First-principles data

Crystal & Symmetry & Functional & Result \\
\hline
CaBAs & C2/m, No. 12 & r2SCAN+D4 & N(E) within ~0.2 eV of E$_{F}$ 0.706 states/eV per atom \\
FeIr$_{6}$Au & P4/mmm, No. 123 & DFT-PBEsol & N(E) within ~0.2 eV of E$_{F}$ 1.326 states/eV per atom; spin polarization around the Fermi energy 30.39 %; maximum spin magnetic moment on a single atom 2.471 μ_B \\